Calculations on a two-dimensional crystal of Mn₂Ga₂Se₅ (bilayer, 0° twist, Se atop Ga) with DFT (LDA) yield an electronic density of states near the Fermi level (within about 0.2 eV) of 0.284 states/eV per atom and a maximum spin magnetic moment on a single atom of 4.072 μB.
Calculations on a two-dimensional crystal of MnSeTe with hybrid DFT (HSE06) yield an electronic density of states near the Fermi level (within about 0.2 eV) of 0.240 states/eV per atom, a spin polarization around the Fermi energy of 67.43 % and a maximum spin magnetic moment on a single atom of 3.827 μB.
Calculations on a two-dimensional crystal of TaNbCSe₂ (bilayer, one layer rotated by 180°, Se directly above Nb) with r2SCAN+D3(BJ) yield an electronic density of states near the Fermi level (within about 0.2 eV) of 0.223 states/eV per atom and an interlayer binding energy of the bilayer of 0.505 J m⁻².